r2SCAN meta-GGA predicts that monoclinic Ta2Nb3C4 in C2/m has a K0 of 263 GPa.

r2SCAN meta-GGA predicts that monoclinic Na2NpHfS4 in P2/m has a modulus of the Np atomic spin moment with SO coupling of 3.41 μB.